Simulation summary

compound	symmetry	system	theory	remark	result
W6PtAl	Pm-3	-	r²SCAN+rVV10	-	DOS near EF (about ±0.4 eV) 0.470 states/eV per atom
NbO₂I	Pnma, No. 62	two-dimensional crystal, layer count 2	HSE06+D3(BJ)	-	freestanding-film absorptance A(589 nm) 2.803 %; freestanding-film absorptance A(193 nm) 26.95 %
CsRbZn₂P₂(112̄0)	P3̄m1, No. 164	10.2-Å-thick slab	HLE16	-	E_vac − E_VBM 3.91 eV
VMoNbS₆	Cm, No. 8	-	r²SCAN+D3(BJ)	-	lattice constant a 16.72 Å; unit cell dimension b 3.224 Å; c-axis length 6.283 Å; crystal density 4.441 g/cm3; ⟨dNN⟩ 2.372 Å; β angle of the conventional unit cell 107.4 deg
CaMgCu(010)	P2₁/c, No. 14	8.5-Å-thick slab	r2SCAN meta-GGA	-	electron work function 3.16 eV
perovskite NaCoF₃(100)	-	5.6-Å-thick slab	r2SCAN meta-GGA	not the ground state	surface energy γ 0.60 J/m²
CuAgHgSiSe₂Te₂	Aem2, No. 39	-	DFT (PBEsol)	-	median of the optical transition energies 2.900 eV
Sr₂Ga₂Ge	C2/m, No. 12	neutral krypton interstitial defect (Krᵢ), relative to the pure elements, supercell of 30 atoms	PET-OMat-S (machine-learned potential)	-	formation energy 1.78 eV
La₂ZnVO₆	R3̄, No. 148	-	PBEsol+SOC	-	magnetic moment per atom 0.10 μB per atom
MoMn₂Si	C2/m, No. 12	-	WC	-	DOS near EF (about ±0.4 eV) 0.611 states/eV per atom
CdHgSTe	I2₁2₁2₁, No. 24	aluminum-for-mercury substitution (Al_Hg), 1 of 8 replaced	PET-OMat-S (machine-learned potential)	-	energy of substitution -1.19 eV
Sc₃Pt₇Si₄	P1̄, No. 2	neutral silicon-on-platinum antisite defect (Si_Pt) (next to 4 Si), cell size N_atoms = 28	HSE06 hybrid DFT	-	DOS near EF (about ±0.4 eV) 0.308 states/eV per atom
TaSn2S4Se2	C2/m	neutral S vacancy (next to 1 Sn and 2 Ta), 27-atom cell, from the pure elements	rVV10	-	formation energy 1.80 eV
Ti₆NbMoC₄	R3m, No. 160	-	HISS	-	DOS near EF (about ±0.4 eV) 0.473 states/eV per atom
BaScAu	P4/nmm	Zr substituting for Sc, 1 in 8	DFT (PBEsol)	-	DOS near EF (about ±0.4 eV) 1.202 states/eV per atom
RhPt₈Pd₂(100)	C2/m, No. 12	13.6-Å-thick slab	r²SCAN+SOC	-	DOS near EF (about ±0.2 eV) 1.570 states/eV per atom
Fe₂PdMnCo₅	Cm, No. 8	-	DFT (PBEsol)	doubtful	DOS near EF (about ±0.4 eV) 1.243 states/eV per atom; spin polarization near EF -30.63 %; maximum atom-resolved spin moment 2.521 μB; formation energy referenced to the C2/m phases of Fe₂PdMn₆ and Fe₂PdCo₆ 10.12 meV atom⁻¹
La₄Ag₃Sn(100)	I4/mmm, No. 139	8.1-Å-thick slab	r2SCAN meta-GGA	-	⟨dNN⟩ 3.221 Å; slab thickness d between the centres of the outermost atoms 5.720 Å; shortest interatomic distance 3.103 Å
Mo₂Ru₃Ni(112̄0)	P3m1, No. 156	4.1-Å-thick slab	r²SCAN+rVV10	-	surface energy γ 3.11 J/m²
RbCaH2F	P4/mmm	Mg substituting for Ca, 1 in 6	HSE06 hybrid DFT	doubtful: it includes the strain energy of another functional's geometry	energy of substitution 1.07 eV
Ni₃Au₂In₂	R3̄m, No. 166	gallium-for-indium substitution (Ga_In), 25% Ga doping	DFT (PBEsol)	-	DOS near EF (about ±0.4 eV) 0.587 states/eV per atom
PoHgSe₂	C2/m, No. 12	two-dimensional crystal, layer count 4	r²SCAN+D3(BJ)	-	electron effective mass m* 0.29 m_0
SrZn3	C2/m	-	PET-OMAD-S (machine-learned potential)	-	average volume per atom 19.6 Å3/atom
CdI2-type silicon disulfide	-	molybdenum-for-silicon substitution (Mo_Si), 1 of 9 replaced	r²SCAN+rVV10	-	energy of substitution 0.67 eV
CsAlTe₃	P2₁/c, No. 14	neutral tellurium self-interstitial (Teᵢ), relative to the pure elements, supercell of 40 atoms	HSE06 hybrid DFT	doubtful: it includes the strain energy of another functional's geometry	formation energy 1.08 eV
RbO₈	P4/mmm, No. 123	neutral rubidium self-interstitial (Rbᵢ), Rb-rich limit, 36-atom supercell	r2SCAN meta-GGA	doubtful: it includes the strain energy of another functional's geometry	formation energy -1.87 eV
Cs2PbSbH	P21/m	-	DFT (PBEsol)	without LO-TO splitting	highest Γ-point phonon frequency 1262 cm^-1
Ta2GaC MAX phase	P63/mmc	Au substituting for Ga, 1 in 8	r2SCAN meta-GGA	-	lattice constant a 3.116 Å; c-axis length 13.61 Å; mean dopant–neighbour distance over the 12 closest atoms 2.987 Å; ΔV_atom/V_atom 0.930 %
W₃SnS₇Se	P3m1, No. 156	bismuth-for-sulfur substitution (Bi_S) (site 7 of 7), 1 of 21 replaced	r2SCAN meta-GGA	-	DOS near EF (about ±0.4 eV) 0.187 states/eV per atom
HfSn2Se6	P-31m	sheet, 2 layers	DFT (PBEsol)	-	electron affinity 5.77 eV
NbMo3	Fm-3m	(110) surface, 6.7 Å film	r2SCAN meta-GGA	-	⟨dNN⟩ 2.689 Å; slab thickness d between the centres of the outermost atoms 4.513 Å; shortest interatomic distance 2.664 Å
Sr4CaBi2O2	P4/mmm	-	SCAN	-	average volume per atom 28.0 Å3/atom